According to r2SCAN, LiCl·H2O (Cmcm) has a rms displacement along one axis at 0 K (Li) of 0.109 Å, a rms displacement along one axis at 0 K (O) of 0.073 Å, a rms displacement along one axis at 0 K (H) of 0.148 Å and a rms displacement along one axis at 0 K (Cl) of 0.064 Å.